Calculated properties

crystal, space group, method, shear modulus [GPa], Young's modulus [GPa], Poisson ratio, density [g/cm³], hydrostatic bulk modulus [GPa], universal anisotropy index
ErAg2In, Fm-3m, r2SCAN, 28.0, 76.2, 0.36, 10.1, 89.7, 3.2
Ag2MgGeO4, #82, r2SCAN, 12.3, 35.4, 0.44, 5.70, 102, 2.1
Cr3CN, Cmcm, r2SCAN, 113, 280, 0.24, 6.35, 179, 0.49
OsGa3, #136, r2SCAN, 78.3, 197, 0.26, 9.30, 135, 0.29
Zr6AlSb2, #189, r2SCAN, 58.4, 150, 0.28, 6.77, 111, 0.22
Cs2VO(P2O7), Pnma, r2SCAN+U, 12.2, 32.5, 0.33, 3.62, 29.5, 2.5
Sc6Si2SbSe3, #12, r2SCAN, 50.6, 125, 0.23, 4.41, 78.0, 0.36
Tl2Zr3OF12, #166, r2SCAN, 33.5, 86.3, 0.29, 5.96, 61.6, 1.4
ordered Ta0.5Nb2.5Rh, #115, r2SCAN, 98.6, 257, 0.30, 10.4, 218, 0.63
Ti3Mn4Si4, #71, r2SCAN, 90.5, 224, 0.24, 5.22, 141, 0.42
K2NiF4-type Rb2MgF4, I4/mmm, r2SCAN, 22.9, 59.0, 0.29, 3.98, 47.0, 1.1
AgMo(SO4)2, C2/m, r2SCAN+U, 21.2, 54.7, 0.29, 4.09, 31.2, 2.2